First-principles data

According to DFT-r2SCAN, the Mg_Si-H_i associate in 4H-SiC [#186] (4H polytype, charge 0, C1 but nearly Cs symmetry, local vibrational mode: the 2nd highest of 3, a bend or wag of H across its bond to C) (remark: a nearby empty level may soften the modes too much) has an isotopic shift Δω in the harmonic approximation (¹³C relative to ¹²C at a site 1.08 Å from the H of the defect) of -6.4 cm⁻¹. At the DFT-r2SCAN level, the N_O-N_O associate in m-HfO2 (charge +3, at a 3-fold site of O, C1 symmetry, local vibrational mode: the only one, mainly a stretch of N-N) (remark: its lab check passed, but had no case like this) shows a change in harmonic vibrational wavenumber upon ¹⁵N labeling of both ¹⁴N atoms in the defect of -63.5 cm⁻¹.